Calculated properties

Calculations on the elementary step C2H4* → 2CH2* on the Ru(10-15) surface with RPBE//rev-vdW-DF2 yield an activation barrier from the adsorbed reactant of 1.09 eV and an energy of the transition state relative to the gas-phase reactant of -0.01 eV.

Calculations on CH3C(CH)CH* → CH3CCH* + CH* on Mo(321) with optB88-vdW//rev-vdW-DF2 (remark: the same calculation in rev-vdW-DF2 missed its lab check) yield an activation barrier from the adsorbed reactant of 0.82 eV.